AM05 predicts that a (010)-oriented γ-yttrium disilicate surface (10.8 Å slab) has an electron affinity χ of 1.81 eV.

DFT-PBE predicts that a (100)-oriented Ag1 Al1 Li2 N2 surface (Pmn2_1, No. 31) (4.8 Å slab) (remark: doubtful: the cells may differ in a second way, such as a distortion that only some of them made, so their differences needn't come from the stated change) has an electron affinity χ of 2.88 eV.

PBE+D3 gives a (010)-oriented Ge2 Sn1 surface (Imm2, No. 44) (H-terminated 12.8 Å slab) an electron affinity χ of 3.98 eV.

DFT (LDA) gives a (10-10)-oriented wurtzite silicon carbide surface (H-terminated 13.3 Å slab) an electron affinity χ of 2.57 eV.

HSE06@PBE gives a sheet of Br2 Ge1 I2 Sn1 (P2/m, No. 10) (2-layer slab) an electron affinity χ of 3.97 eV.

DFT-PBEsol gives a (11-20)-oriented Al2 As1 Sb1 surface (R3m, No. 160) (8.5 Å slab) an electron affinity χ of 4.22 eV.

DFT-PBEsol gives a (110)-oriented B1 potassium fluoride surface (15.0 Å slab) an electron affinity χ of 0.82 eV.

DFT-PBE gives a (100)-oriented Al2 In2 O1 S5 surface (C2, No. 5) (9.1 Å slab) an electron affinity χ of 4.68 eV.

DFT-PBEsol predicts that a (0001)-oriented α-quartz silica surface (7.3 Å slab) has an electron affinity χ of 4.96 eV. Experiment gives SiO2 (amorphous) an electron affinity of 0.9 eV (300 K, approximate).

DFT-r2SCAN predicts that a (100)-oriented alpha-PbO2-type tin dioxide surface (9.5 Å slab) has an electron affinity χ of 6.59 eV. Measurements on SnO2 (P42/mnm) find an electron affinity of 4.8 eV.

DFT-HSE06 predicts that a sheet of Hf1 S3 Se1 Sn1 (remark: doubtful) has an electron affinity χ of 5.99 eV.

HSE03 gives a (110)-oriented Cl1 Cs1 F1 Rb1 surface (P4mm, No. 99) (12.6 Å slab) an electron affinity χ of 1.05 eV.

PBE+D3 gives a (10-10)-oriented As2 Ga3 P1 surface (P6_3mc, No. 186) (3.4 Å slab) an electron affinity χ of 3.32 eV.

DFT-PBEsol gives a (001)-oriented Ge2 O6 Ti1 surface (C2, No. 5) (11.6 Å slab) an electron affinity χ of 4.92 eV.

DFT-r2SCAN predicts that a (110)-oriented cubic boron antimonide surface (9.2 Å slab) has an electron affinity χ of 4.54 eV.

HSEsol predicts that a (11-20)-oriented Al2 N1 P1 surface (P3m1, No. 156) (3.5 Å slab) has an electron affinity χ of 2.86 eV.

WC gives a (100) film of hafnium oxide (t ≈ 12 Å, outermost O atoms replaced with Se) an electron affinity χ of 5.08 eV.

PBE+D3(BJ) predicts that a sheet of Pt1 S1 Se1 (P2_1/m, No. 11) (2-layer slab) has an electron affinity χ of 4.63 eV.

DFT-PBEsol predicts that a (11-20)-oriented Al1 Ga1 Sb2 surface (P3m1, No. 156) (11.0 Å slab) has an electron affinity χ of 3.95 eV.

PBE+rVV10L predicts that a sheet of bismuth sulfide has an electron affinity χ of 5.41 eV.

RPBE gives a (110)-oriented zirconium titanate surface (Pmc2_1, No. 26) (7.2 Å slab) an electron affinity χ of 3.99 eV.

PBE0@PBE predicts that a (11-20)-oriented sodium tantalate surface (R3c, No. 161) (8.2 Å slab) has an electron affinity χ of 2.70 eV.

HSE03 gives a (110) film of TiO2 (about 10 Å thick) an electron affinity χ of 5.72 eV.

DFT-PBE gives the (110) surface of Pt3NiS4 (Pmmm) (6.0 Å film) an electron affinity χ of 5.42 eV.